Calculated properties

When the CdGeAs₂(110)/BaS₃(001) heterojunction is calculated with r²SCAN+rVV10 with HSE06 band edges, the barrier height for holes going from CdGeAs₂ to BaS₃ is 1.42 eV and the barrier height for electrons going from BaS₃ to CdGeAs₂ is -0.580 eV. When the InGaO₃(0001)/MgBr₂(0001) heterojunction is calculated with r²SCAN+rVV10 with HSE06 band edges, the barrier height for holes going from InGaO₃ to MgBr₂ is 0.00140 eV and the barrier height for electrons going from MgBr₂ to InGaO₃ is -2.16 eV. When the Zn₃P₂(100)/BaSnO₃(110) heterojunction, coincidence cell 2 is calculated with r²SCAN+rVV10 with HSE06 band edges, the barrier height for holes going from Zn₃P₂ to BaSnO₃ is 2.97 eV and the barrier height for electrons going from BaSnO₃ to Zn₃P₂ is 1.56 eV. We ran r²SCAN+rVV10 with HSE06 band edges on I4/mmm Sr4As2O(001) on P-43m Cu3VSe4(100) and found that its barrier height for holes going from Sr₄As₂O to Cu₃VSe₄ is 0.994 eV and its barrier height for electrons going from Cu₃VSe₄ to Sr₄As₂O is 1.05 eV. We ran r²SCAN+rVV10 with HSE06 band edges on the BaMg₂P₂(101̄1)/InP(110) heterojunction and found that its barrier height for holes going from BaMg₂P₂ to InP is 0.0830 eV and its barrier height for electrons going from InP to BaMg₂P₂ is 0.458 eV. When the LiBr(110)/SnO₂(100) heterojunction, coincidence cell 3 is calculated with r²SCAN+rVV10 with HSE06 band edges, the barrier height for holes going from LiBr to SnO₂ is 1.72 eV and the barrier height for electrons going from SnO₂ to LiBr is 5.00 eV. When the PbTe(111)/YSF(0001) heterojunction is calculated with r²SCAN+rVV10 with HSE06 band edges, the barrier height for holes going from PbTe to YSF is 1.62 eV and the barrier height for electrons going from YSF to PbTe is -1.52 eV. When R-3m GeSb2Te4(0001) on Cm ScAl3N4(010) [wurtzite (11-20)] is calculated with r²SCAN+rVV10 with HSE06 band edges, the barrier height for holes going from GeSb₂Te₄ to ScAl₃N₄ is 1.40 eV and the barrier height for electrons going from ScAl₃N₄ to GeSb₂Te₄ is -3.42 eV. When the PtO₂(110)/YInO₃(101̄0) heterojunction is calculated with r²SCAN+rVV10 with HSE06 band edges, the barrier height for holes going from PtO₂ to YInO₃ is 0.839 eV and the barrier height for electrons going from YInO₃ to PtO₂ is -0.622 eV. When the GaP(110)/ZrCoBi(110) heterojunction is calculated with r²SCAN+rVV10 with HSE06 band edges, the barrier height for holes going from GaP to ZrCoBi is -0.213 eV and the barrier height for electrons going from ZrCoBi to GaP is 0.705 eV. When the Cs₂Se₃(010)/Ge(100) heterojunction, coincidence cell 2 is calculated with r²SCAN+rVV10 with HSE06 band edges, the barrier height for holes going from Cs₂Se₃ to Ge is -0.671 eV and the barrier height for electrons going from Ge to Cs₂Se₃ is 0.297 eV. When the Ag₂SO₄(001)/HfSe₂(0001) heterojunction is calculated with r²SCAN+rVV10 with HSE06 band edges, the barrier height for holes going from Ag₂SO₄ to HfSe₂ is -0.788 eV and the barrier height for electrons going from HfSe₂ to Ag₂SO₄ is 1.38 eV. We ran r²SCAN+rVV10 with HSE06 band edges on the BaMg₂As₂(0001)/hexagonal MoTe₂(0001) heterojunction, coincidence cell 2 and found that its barrier height for holes going from BaMg₂As₂ to MoTe₂ is 0.535 eV and its barrier height for electrons going from MoTe₂ to BaMg₂As₂ is 0.900 eV. When the Ba₃As₁₄(011)/hexagonal CdSe(101̄0) heterojunction is calculated with r²SCAN+rVV10 with HSE06 band edges, the barrier height for holes going from Ba₃As₁₄ to CdSe is 0.901 eV and the barrier height for electrons going from CdSe to Ba₃As₁₄ is 1.20 eV. When the Ba₂MgWO₆(100)/SrTiO₃(100) heterojunction is calculated with r²SCAN+rVV10 with HSE06 band edges, the barrier height for holes going from Ba₂MgWO₆ to SrTiO₃ is -0.495 eV and the barrier height for electrons going from SrTiO₃ to Ba₂MgWO₆ is 0.458 eV. When the TlI(010)/Ge₂As₂Te₅(0001) heterojunction is calculated with r²SCAN+rVV10 with HSE06 band edges, the barrier height for holes going from TlI to Ge₂As₂Te₅ is -0.750 eV and the barrier height for electrons going from Ge₂As₂Te₅ to TlI is 1.05 eV. We ran r²SCAN+rVV10 with HSE06 band edges on the ferroelectric orthorhombic ZrO₂(100)/Ag₂BaSnSe₄(001) heterojunction and found that its barrier height for holes going from ZrO₂ to Ag₂BaSnSe₄ is -3.40 eV and its barrier height for electrons going from Ag₂BaSnSe₄ to ZrO₂ is 1.23 eV. We ran r²SCAN+rVV10 with HSE06 band edges on the B₆P(0001)/Sc₂O₂S(0001) heterojunction and found that its barrier height for holes going from B₆P to Sc₂O₂S is 0.293 eV and its barrier height for electrons going from Sc₂O₂S to B₆P is 0.253 eV. When the Cu₂MgSiSe₄(010)/Si(111) heterojunction is calculated with r²SCAN+rVV10 with HSE06 band edges, the barrier height for holes going from Cu₂MgSiSe₄ to Si is -0.922 eV and the barrier height for electrons going from Si to Cu₂MgSiSe₄ is 0.0786 eV. When the Sr₂Si(001)/CaZn₂As₂(101̄1) heterojunction is calculated with r²SCAN+rVV10 with HSE06 band edges, the barrier height for holes going from Sr₂Si to CaZn₂As₂ is 0.328 eV and the barrier height for electrons going from CaZn₂As₂ to Sr₂Si is -0.0937 eV. We ran r²SCAN+rVV10 with HSE06 band edges on the FeSi(100)/Hf₂N₂S(0001) heterojunction and found that its barrier height for holes going from FeSi to Hf₂N₂S is 0.444 eV and its barrier height for electrons going from Hf₂N₂S to FeSi is 0.150 eV. When the rhombohedral MoS₂(0001)/PbZrO₃(100) heterojunction is calculated with r²SCAN+rVV10 with HSE06 band edges, the barrier height for holes going from MoS₂ to PbZrO₃ is -0.373 eV and the barrier height for electrons going from PbZrO₃ to MoS₂ is -2.50 eV. When the MgO(100)/PrN(100) heterojunction is calculated with r²SCAN+rVV10 with HSE06 band edges (remark: 4f levels left out), the barrier height for holes going from MgO to PrN is -2.90 eV and the barrier height for electrons going from PrN to MgO is 3.38 eV. We ran r²SCAN+rVV10 with HSE06 band edges on the TiO₂(112) (I4₁/amd)/ZnSe(110) heterojunction and found that its barrier height for holes going from TiO₂ to ZnSe is -2.73 eV and its barrier height for electrons going from ZnSe to TiO₂ is -1.47 eV.